formula & space group & theory & electric field gradient V$_{zz}$ at Hg [×10²¹ V/m²] & η of the EFG at Hg & absolute value of the nuclear quadrupole coupling constant of mercury [MHz] & highest pure quadrupole resonance frequency of mercury [MHz] \\
\hline
Rb$_2$KHg$_2$Cl$_7$ & I4/mmm & r2SCAN+rVV10 & -7.11 & 0.00 & 66.6 & 33.3 \\